Relaxed structures from a DFT study of randomly placed Si atoms on Al sites in RhAl (Pm-3m); 6.1 per 100 lattice sites, or 12% of the Al sites

They can include metastable forms, forms that only their symmetry keeps from distorting, and reference structures, such as a clean host or a free molecule. Many lattices were held, and may come from another functional. Learned potentials proposed many of the starting structures, and made any amorphous part.

A periodic cell (93 Al, 106 Rh and 13 Si atoms), relaxed in PBEsol with the lattice free:
212
Lattice="-0.0017 -11.8795 5.9345 2.9788 -5.9444 -11.8791 14.8387 2.9674 2.9581" pbc="T T T"
Rh 2.975 -5.935 -11.832
Si 4.462 -7.43 -10.398
Rh 5.948 -8.923 -8.964
Rh 2.98 -5.943 -8.964
Rh 3.019 -11.915 -8.874
Rh 3.017 -8.883 -8.94
Rh 5.905 -5.978 -8.936
Rh 8.913 -5.943 -8.91
Rh 11.876 -5.944 -8.927
Al 7.42 -4.457 -7.461
Si 4.464 -13.372 -7.425
Al 4.475 -10.38 -7.431
Al 7.426 -10.406 -7.409
Al 10.384 -10.387 -7.437
Al 4.463 -7.422 -7.404
Al 7.426 -7.427 -7.432
Al 10.391 -7.428 -7.433
Al 13.367 -7.432 -7.436
Al 4.469 -4.452 -7.431
Al 10.383 -4.452 -7.43
Al 13.366 -4.461 -7.434
Al 16.31 -4.485 -7.437
Rh 2.98 -14.859 -5.952
Rh 5.946 -14.803 -5.958
Rh 3.015 -11.918 -5.976
Rh 5.947 -11.937 -5.953
Rh 11.843 -11.92 -5.975
Rh 5.945 -8.917 -5.952
Rh 8.912 -8.917 -5.951
Rh 14.856 -8.917 -5.952
Rh 11.876 -5.944 -5.952
Rh 14.853 -5.946 -5.95
Rh 2.984 -2.966 -5.953
Rh 14.877 -2.946 -5.978
Rh 8.906 -11.942 -5.948
Rh 2.976 -8.921 -5.947
Rh 11.88 -8.921 -5.947
Rh 2.979 -5.942 -5.95
Rh 5.968 -5.912 -5.927
Rh 8.885 -5.911 -5.924
Rh 5.993 -2.973 -5.895
Rh 8.847 -2.97 -5.879
Rh 11.876 -2.972 -5.944
Al 7.425 -16.357 -4.477
Al 4.486 -16.313 -4.464
Si 7.434 -13.363 -4.46
Al 13.36 -13.368 -4.463
Al 4.462 -10.402 -4.46
Al 7.432 -10.385 -4.464
Al 10.392 -10.403 -4.492
Al 13.357 -10.41 -4.462
Al 16.312 -10.409 -4.469
Al 7.432 -7.459 -4.456
Al 4.459 -7.426 -4.457
Al 10.392 -7.429 -4.461
Al 13.358 -7.436 -4.463
Al 16.34 -7.429 -4.472
Al 1.487 -4.459 -4.453
Al 4.434 -4.453 -4.462
Si 7.424 -4.492 -4.461
Al 10.415 -4.453 -4.462
Al 13.366 -4.454 -4.468
Al 16.332 -4.46 -4.471
Al 10.409 -1.483 -4.487
Al 13.351 -1.478 -4.467
Al 4.434 -13.373 -4.437
Al 10.42 -13.372 -4.442
Al 16.333 -1.498 -4.445
Rh 2.946 -14.892 -3.008
Rh 11.878 -14.856 -2.989
Rh 5.968 -14.83 -3.004
Rh 8.878 -14.823 -3.015
Rh 14.88 -14.826 -2.967
Rh 2.982 -11.886 -2.967
Rh 5.979 -11.912 -3.009
Rh 8.912 -11.879 -2.973
Rh 11.846 -11.855 -2.955
Rh 14.878 -11.919 -2.957
Rh 2.977 -8.913 -2.962
Rh 5.944 -8.913 -2.966
Rh 11.85 -8.943 -2.952
Rh 14.846 -8.918 -2.984
Rh 2.974 -5.941 -2.96
Rh 5.969 -5.913 -2.992
Rh 8.878 -5.909 -3.004
Rh 11.875 -5.943 -2.98
Rh 14.845 -5.947 -2.983
Rh 2.981 -2.966 -2.959
Rh 6.008 -2.974 -3.034
Rh 14.835 -2.976 -2.988
Rh 8.876 -2.936 -3.005
Rh 11.84 -2.938 -2.954
Rh 8.939 -8.945 -2.946
Al 4.461 -13.373 -1.487
Al 7.427 -13.372 -1.492
Al 10.376 -13.401 -1.492
Al 13.332 -13.366 -1.5
Si 16.333 -13.37 -1.503
Al 1.492 -10.391 -1.507
Al 4.463 -10.404 -1.485
Al 7.394 -10.399 -1.489
Si 10.388 -10.402 -1.498
Al 13.391 -10.402 -1.497
Al 16.333 -10.375 -1.501
Al 1.496 -7.426 -1.478
Al 4.457 -7.421 -1.509
Al 7.418 -7.422 -1.49
Al 10.388 -7.401 -1.498
Al 13.357 -7.431 -1.493
Al 16.333 -7.433 -1.503
Al 1.495 -4.458 -1.476
Al 4.462 -4.45 -1.514
Al 7.415 -4.455 -1.463
Al 10.384 -4.477 -1.5
Al 13.357 -4.457 -1.493
Al 16.326 -4.461 -1.497
Al 1.486 -1.48 -1.506
Al 4.454 -1.487 -1.498
Al 7.395 -1.495 -1.466
Si 10.385 -1.528 -1.499
Al 13.38 -1.483 -1.494
Rh 8.965 0.006 -0.076
Rh 11.818 0.002 -0.063
Rh 5.966 -11.91 0.016
Rh 8.905 -11.885 -0.006
Rh 11.843 -11.854 -0.035
Rh 14.865 -11.912 -0.038
Rh 2.951 -11.845 0.019
Rh 5.91 -8.882 0.024
Rh 8.929 -8.948 -0.033
Rh 11.848 -8.942 -0.03
Rh 14.837 -8.919 -0.004
Rh 8.897 -5.942 -0.008
Rh 11.874 -5.943 -0.005
Rh 14.841 -5.944 -0.002
Rh 2.97 -2.975 0.044
Rh 5.909 -3.003 0.011
Rh 14.84 -2.973 -0.006
Rh 8.928 -2.938 -0.043
Rh 11.847 -2.941 -0.035
Rh 2.936 -0.032 0.018
Rh 5.937 0.005 -0.011
Rh 14.834 0.002 0
Rh 2.977 -8.909 0.058
Rh 3.04 -5.938 0.062
Rh 5.88 -5.94 0.055
Al 1.487 -13.389 1.476
Al 4.43 -13.369 1.476
Si 7.434 -13.32 1.475
Si 1.487 -10.396 1.48
Al 4.485 -10.415 1.491
Al 7.429 -10.371 1.48
Al 10.379 -10.399 1.482
Al 13.353 -10.403 1.474
Al 16.327 -10.398 1.469
Si 4.454 -7.463 1.483
Al 1.472 -7.401 1.462
Al 7.448 -7.433 1.452
Al 10.388 -7.434 1.477
Al 13.351 -7.437 1.476
Al 1.467 -4.481 1.484
Al 7.444 -4.458 1.477
Al 10.386 -4.46 1.479
Al 13.36 -4.46 1.474
Si 4.45 -4.423 1.487
Al 4.476 -1.463 1.48
Al 7.426 -1.484 1.472
Al 10.387 -1.482 1.497
Al 13.355 -1.478 1.47
Al 10.387 1.487 1.498
Al 13.358 1.487 1.467
Rh 5.97 -11.912 2.935
Rh 14.83 -11.877 2.944
Rh 2.948 -11.837 2.941
Rh 3.006 -5.963 2.942
Rh 5.896 -5.962 2.932
Rh 5.902 -3.011 2.939
Rh 11.88 0.001 2.946
Rh 8.929 -11.911 2.982
Rh 11.806 -11.88 3.013
Rh 2.949 -8.882 2.95
Rh 5.942 -8.854 2.968
Rh 8.896 -8.922 3.012
Rh 11.847 -8.947 2.979
Rh 14.863 -8.886 2.981
Rh 8.855 -5.98 2.992
Rh 14.878 -5.977 2.995
Rh 11.875 -5.945 2.955
Rh 8.896 -2.977 2.954
Rh 11.877 -2.975 2.953
Rh 14.845 -2.971 2.956
Rh 14.878 0.036 2.98
Al 4.448 -10.397 4.446
Al 7.388 -10.417 4.442
Si 10.384 -10.362 4.443
Al 13.381 -10.397 4.442
Al 4.448 -7.427 4.439
Si 7.412 -7.424 4.447
Al 10.408 -7.403 4.444
Al 13.335 -7.426 4.445
Al 10.384 -4.458 4.443
Al 13.361 -4.462 4.447
Al 13.363 -1.491 4.447
Al 1.493 -10.411 4.482
Rh 5.935 -8.862 5.924
Rh 8.893 -8.918 5.876
Rh 11.843 -8.946 5.91
Rh 14.865 -8.877 5.903
Rh 11.872 -5.946 5.937
Rh 14.907 -5.944 5.937
Al 7.421 -10.398 7.402
Al 13.361 -7.434 7.382

A periodic cell (93 Al, 106 Rh and 13 Si atoms), relaxed in PBEsol with the lattice free:
212
Lattice="-2.9851 11.8829 5.9317 2.9827 -5.9432 11.8657 14.8554 2.9509 0.0043" pbc="T T T"
Al 1.482 1.466 1.475
Al 4.452 1.484 1.484
Al 7.399 1.483 1.48
Si 10.398 1.473 1.49
Al 7.425 4.442 1.483
Al 13.368 4.437 1.485
Al 10.4 4.472 1.48
Rh 8.939 2.932 2.944
Rh 11.852 2.921 2.945
Rh 0.023 2.991 2.936
Rh 2.939 2.994 2.931
Rh 0.019 5.921 2.934
Rh 2.938 5.919 2.932
Rh 2.973 0.001 2.969
Rh 5.948 -0.007 2.975
Rh 5.942 2.963 2.968
Rh 14.853 2.952 2.977
Rh 5.933 5.944 2.967
Rh 8.907 5.928 2.974
Rh 11.885 5.913 2.975
Al 13.368 1.488 4.428
Al 4.451 4.45 4.449
Al -1.493 7.422 4.444
Al 1.477 7.426 4.444
Al 4.446 7.424 4.438
Al 10.39 7.413 4.422
Al 1.487 -1.491 4.452
Al 4.466 -1.495 4.458
Al 1.483 1.478 4.451
Al 4.457 1.479 4.45
Al 7.432 1.47 4.452
Al 10.403 1.464 4.486
Al 7.433 4.446 4.453
Al 10.401 4.433 4.457
Al 13.361 4.436 4.453
Al 1.482 4.453 4.474
Al 7.425 7.419 4.452
Al 13.365 7.405 4.455
Al 7.422 10.386 4.486
Al 10.38 10.384 4.455
Rh 2.977 -0.002 5.939
Rh 11.936 -0.022 5.93
Rh 14.808 -0.023 5.942
Rh -0.008 2.957 5.925
Rh 2.97 2.958 5.935
Rh 5.945 2.954 5.939
Rh 8.915 2.955 5.935
Rh -0.014 5.942 5.925
Rh 2.967 5.939 5.932
Rh 5.945 5.935 5.937
Rh -0.016 8.911 5.925
Rh 2.967 8.907 5.925
Rh 5.938 8.905 5.929
Rh -0.017 11.891 5.922
Rh 2.968 11.883 5.921
Rh 11.871 11.86 5.936
Rh 5.969 -0.038 5.971
Rh 8.899 -0.043 5.963
Rh 11.914 2.918 5.971
Rh 14.826 2.917 5.97
Rh 11.856 5.945 5.966
Rh 8.938 5.958 5.97
Rh 8.932 8.873 5.964
Rh 11.849 8.863 5.967
Rh 5.955 11.904 5.957
Rh 8.87 11.899 5.968
Al 1.507 -1.495 7.387
Al 4.439 -1.493 7.428
Si 7.436 -1.461 7.384
Al 10.429 -1.498 7.421
Al 1.486 1.48 7.421
Al 4.462 1.467 7.432
Al 7.428 1.508 7.434
Al 10.373 1.458 7.426
Si 13.377 1.467 7.423
Al 1.487 4.45 7.417
Al 4.457 4.446 7.388
Al 7.427 4.449 7.422
Al 10.4 4.413 7.393
Al 13.369 4.456 7.426
Al 1.479 7.421 7.417
Al 4.449 7.418 7.417
Al 7.402 7.409 7.431
Si 10.396 7.411 7.419
Al 13.385 7.407 7.425
Al -1.499 10.389 7.422
Al 1.474 10.394 7.416
Al 4.451 10.391 7.415
Al 7.422 10.357 7.422
Al 10.386 10.404 7.396
Al 13.357 10.373 7.42
Al 10.413 13.349 7.422
Rh 2.947 -2.951 8.939
Rh 6.027 -2.951 8.882
Rh 8.846 -2.955 8.871
Rh 6.007 -0.062 8.91
Rh 8.867 -0.071 8.904
Rh 2.939 -0.024 8.939
Rh 11.919 0.025 8.863
Rh 14.861 0.032 8.897
Rh 14.849 2.896 8.9
Rh 2.997 2.982 8.931
Rh 5.922 2.977 8.934
Rh 8.943 2.984 8.938
Rh 11.888 2.957 8.908
Rh -0.008 5.936 8.898
Rh 2.992 5.908 8.937
Rh 5.925 5.908 8.939
Rh 8.955 5.939 8.902
Rh 11.833 5.922 8.905
Rh 14.852 5.909 8.902
Rh -0.013 8.908 8.9
Rh 2.96 8.9 8.908
Rh 5.949 8.901 8.911
Rh 8.955 8.897 8.906
Rh 11.826 8.881 8.898
Rh 11.841 11.82 8.943
Rh 5.97 11.9 8.878
Rh 8.902 11.856 8.914
Si 10.408 4.438 10.341
Si 4.453 4.452 10.345
Al 4.473 -4.451 10.375
Al 4.469 -1.494 10.353
Si 7.434 -1.495 10.419
Al 10.435 -1.5 10.375
Al 13.382 -1.499 10.386
Al 16.346 -1.529 10.394
Al 4.464 1.446 10.384
Al 10.395 1.442 10.378
Al 1.498 1.509 10.39
Al 7.426 1.511 10.397
Al 13.342 1.479 10.415
Si 16.344 1.463 10.387
Al 13.391 4.434 10.383
Al 1.462 4.459 10.388
Al 7.431 4.458 10.391
Al 1.494 7.418 10.393
Al 4.452 7.443 10.369
Al 7.424 7.407 10.399
Al 10.394 7.407 10.412
Al 13.355 7.4 10.388
Al 4.45 10.39 10.355
Al 7.397 10.382 10.389
Si 10.384 10.381 10.381
Al 13.384 10.373 10.385
Rh 8.896 -2.95 11.822
Rh 8.886 -0.025 11.83
Rh 14.899 0.007 11.829
Rh 14.895 2.926 11.832
Rh 8.918 8.925 11.832
Rh 11.855 8.924 11.832
Rh 2.981 -5.936 11.865
Rh 11.913 -3.007 11.89
Rh 14.838 -3.01 11.896
Rh 2.987 -2.922 11.869
Rh 5.943 -2.927 11.859
Rh 2.982 -0.046 11.869
Rh 5.945 -0.048 11.864
Rh 11.888 -0.013 11.864
Rh 3.028 3.027 11.862
Rh 5.891 3.021 11.86
Rh 8.964 3.008 11.864
Rh 11.828 3.013 11.862
Rh -0.002 5.94 11.865
Rh 3.05 5.912 11.895
Rh 5.871 5.914 11.891
Rh 8.958 5.876 11.862
Rh 11.83 5.866 11.864
Rh 14.854 5.916 11.868
Rh 0 8.904 11.87
Rh 3.019 8.894 11.935
Rh 5.896 8.89 11.926
Al 10.398 1.446 13.343
Al 1.5 1.49 13.341
Al 4.46 1.476 13.333
Al 7.429 1.49 13.335
Al 13.37 1.478 13.343
Al 13.401 4.431 13.342
Al 1.461 4.458 13.345
Al 7.425 4.45 13.339
Si 4.456 7.421 13.35
Al 7.448 7.413 13.335
Al 10.398 7.435 13.341
Al 13.357 7.405 13.342
Si 4.461 -1.489 13.351
Al 7.46 -1.49 13.375
Al 16.323 1.464 13.378
Si 4.456 4.417 13.387
Si 10.399 4.444 13.392
Al 1.463 7.428 13.356
Al 10.398 10.362 13.379
Al 13.359 10.38 13.353
Rh 2.993 2.994 14.803
Rh 5.928 2.987 14.803
Rh 8.936 2.985 14.802
Rh 11.863 2.982 14.806
Rh 14.86 2.954 14.838
Rh 0.005 5.948 14.834
Rh 5.895 5.949 14.769
Rh 8.924 5.908 14.805
Rh 11.86 5.9 14.805
Rh 14.857 5.921 14.838
Rh 3.021 5.953 14.77
Rh 8.89 8.895 14.833
Rh 11.886 8.896 14.834
Al 1.488 4.46 16.308
Al 4.459 4.454 16.338
Al 7.433 4.457 16.312
Al 4.449 7.405 16.334
Al 7.419 7.417 16.303
Al 10.394 7.411 16.288
Al 13.364 7.401 16.317

A periodic cell (93 Al, 106 Rh and 13 Si atoms), relaxed in PBEsol with the lattice free:
212
Lattice="0.0025 -5.9336 11.9256 -8.8934 8.8858 5.9536 -11.8657 -8.8917 -2.9794" pbc="T T T"
Al -13.36 -7.448 -1.515
Al -10.417 -7.412 -1.46
Rh -5.902 -2.945 -0.071
Rh -14.807 -5.977 0.03
Rh -8.872 -5.958 -0.031
Rh -11.922 -5.925 -0.015
Rh -8.861 -2.945 -0.021
Rh -11.937 -8.886 0.052
Si -13.317 -7.382 1.487
Al -10.365 -7.412 1.484
Al -10.376 -4.453 1.477
Al -16.307 -4.431 1.485
Al -13.352 -4.43 1.514
Al -7.404 -4.44 1.484
Al -4.453 -4.43 1.51
Al -13.35 -1.484 1.489
Al -10.38 -1.493 1.481
Al -7.396 -1.483 1.514
Al -4.442 -1.476 1.493
Al -1.498 -1.473 1.462
Al -4.444 1.465 1.465
Rh -11.934 -8.895 2.932
Rh -14.829 -6.011 2.921
Rh -11.89 -5.965 2.95
Rh -8.923 2.992 2.945
Rh -8.91 -8.896 2.981
Rh -8.903 -5.928 2.974
Rh -5.931 -5.92 2.976
Rh -17.799 -2.966 2.975
Rh -14.83 -2.971 2.975
Rh -11.861 -2.973 2.973
Rh -8.891 -2.969 2.972
Rh -5.901 -2.934 3.002
Rh -2.962 -2.885 3.041
Rh -17.8 0.048 2.975
Rh -14.865 0.032 3.004
Rh -11.865 0.005 2.973
Rh -8.886 0.004 2.972
Rh -5.863 0 3.026
Rh -5.901 2.928 3.001
Rh -2.968 0.014 3.087
Al -13.351 -10.378 4.494
Al -10.388 -10.379 4.472
Al -13.352 -7.424 4.488
Al -10.385 -7.419 4.466
Al -7.41 -7.405 4.475
Al -16.309 -4.459 4.461
Al -13.348 -4.456 4.465
Al -10.381 -4.45 4.468
Al -4.436 -4.469 4.456
Al -7.409 -4.446 4.474
Al -19.285 -1.476 4.468
Al -16.319 -1.506 4.46
Al -13.346 -1.484 4.468
Al -10.378 -1.483 4.469
Al -7.429 -1.484 4.476
Si -4.476 -1.515 4.475
Si -1.459 -1.517 4.478
Si -16.311 1.476 4.462
Al -13.316 1.461 4.462
Al -10.381 1.487 4.466
Al -7.439 1.481 4.463
Si -4.472 1.511 4.46
Si -13.345 4.413 4.463
Al -7.418 4.442 4.457
Al -10.357 4.451 4.487
Rh -14.828 -5.934 5.949
Rh -2.987 -2.932 5.941
Rh -0.034 -2.936 5.943
Rh -17.773 0.021 5.918
Rh -14.857 0.032 5.927
Rh -5.856 -0.012 5.908
Rh -2.958 -0.022 5.858
Rh -5.897 2.927 5.932
Rh -14.823 2.971 5.902
Rh -11.891 3.001 5.926
Rh -11.927 5.922 5.885
Rh -11.837 -11.902 6.001
Rh -14.827 -8.903 5.958
Rh -11.863 -8.906 5.96
Rh -8.896 -8.901 5.968
Rh -11.862 -5.934 5.956
Rh -8.89 -5.933 5.964
Rh -5.893 -5.893 6.005
Rh -17.804 -2.962 5.954
Rh -14.829 -2.963 5.956
Rh -11.86 -2.967 5.957
Rh -8.884 -2.966 5.962
Rh -5.87 -2.967 5.968
Rh -11.863 0.005 5.957
Rh -8.884 -0.001 5.962
Rh -8.893 2.964 5.955
Rh -8.902 5.931 5.955
Al -13.349 -10.394 7.426
Al -7.402 -7.417 7.436
Al -4.472 -7.442 7.435
Al -16.313 -4.451 7.447
Al -13.345 -4.452 7.449
Al -19.254 -1.479 7.44
Al -16.308 -1.485 7.445
Al -13.348 -1.484 7.445
Al -7.4 -1.487 7.446
Al -13.347 1.481 7.443
Al -10.38 1.484 7.443
Al -7.403 1.474 7.443
Al -7.412 4.443 7.447
Al -10.39 4.458 7.449
Al -10.372 -10.358 7.466
Al -16.307 -7.421 7.455
Al -13.343 -7.42 7.456
Al -10.379 -7.419 7.457
Al -10.375 -4.456 7.454
Al -7.428 -4.457 7.457
Si -4.445 -4.454 7.452
Al -1.461 -4.423 7.452
Al -10.377 -1.488 7.451
Al -4.437 -1.458 7.467
Al -16.305 1.479 7.468
Al -4.44 1.468 7.467
Rh -11.857 -11.865 8.949
Rh -8.897 -11.907 8.943
Rh -2.989 -5.97 8.905
Rh -17.801 -5.935 8.943
Rh -14.832 -5.942 8.941
Rh -11.855 -5.941 8.94
Rh -17.8 -2.972 8.942
Rh -14.827 -2.972 8.943
Rh -11.858 -2.973 8.948
Rh -8.885 -2.977 8.945
Rh -5.897 -3.017 8.907
Rh -2.992 -3.015 8.904
Rh -14.822 -0.004 8.936
Rh -11.861 -0.004 8.948
Rh -8.887 -0.007 8.945
Rh -5.929 -0.014 8.938
Rh -11.859 2.967 8.935
Rh -8.895 2.965 8.939
Rh -5.931 2.96 8.934
Rh -14.803 -8.931 8.97
Rh -11.885 -8.938 8.971
Rh -8.856 -8.876 8.968
Rh -5.884 -8.864 9.036
Rh -8.856 -5.965 8.973
Rh -5.901 -5.97 8.974
Rh -8.931 5.958 8.957
Si -13.343 -10.388 10.43
Al -10.351 -10.386 10.435
Al -7.435 -10.38 10.433
Al -16.313 -7.42 10.435
Al -13.344 -7.398 10.43
Al -10.403 -7.423 10.434
Si -7.438 -7.416 10.433
Si -4.409 -7.387 10.425
Al -19.28 -4.457 10.402
Al -16.315 -4.458 10.432
Al -13.34 -4.451 10.434
Al -10.373 -4.456 10.435
Al -1.51 -4.454 10.428
Al -7.408 -4.431 10.434
Al -16.315 -1.498 10.431
Al -13.333 -1.485 10.434
Al -10.375 -1.487 10.41
Al -7.412 -1.491 10.432
Al -4.443 -1.497 10.433
Al -13.334 1.474 10.435
Al -10.382 1.474 10.41
Al -7.418 1.472 10.434
Al -10.381 4.417 10.43
Al -7.421 4.439 10.428
Al -4.441 -4.434 10.455
Rh -14.796 -8.944 11.893
Rh -11.879 -8.938 11.897
Rh -8.857 -5.961 11.899
Rh -5.932 -6.001 11.863
Rh -2.992 -5.962 11.895
Rh -14.831 -5.945 11.928
Rh -11.855 -5.938 11.924
Rh -14.823 -2.971 11.927
Rh -5.929 -2.982 11.924
Rh -8.916 -2.949 11.948
Rh -14.819 -0.006 11.923
Rh -5.934 -0.008 11.919
Rh -8.929 2.924 11.947
Rh -17.829 -5.911 11.957
Rh -17.821 -3 11.954
Rh -11.835 -2.944 11.955
Rh -2.927 -2.946 11.969
Rh -11.795 -0.004 11.994
Rh -8.944 -0.01 11.967
Rh -11.862 2.967 11.975
Al -16.31 -7.419 13.411
Si -19.28 -4.457 13.412
Al -16.283 -4.452 13.391
Al -13.342 -4.451 13.416
Al -10.374 -4.478 13.411
Al -7.4 -4.465 13.412
Al -16.305 -1.491 13.416
Al -13.374 -1.483 13.398
Si -10.38 -1.523 13.41
Al -7.39 -1.49 13.414
Al -4.464 -1.499 13.418
Si -10.378 1.509 13.415
Al -7.39 1.469 13.411
Rh -8.978 -0.004 14.828
Rh -20.726 -5.905 14.861
Rh -11.867 -2.899 14.896
Rh -11.872 -0.001 14.899
Rh -5.933 -0.01 14.906
Rh -8.903 2.944 14.892
Rh -14.826 -2.959 14.951
Al -7.414 1.444 16.385
Al -10.359 1.472 16.402
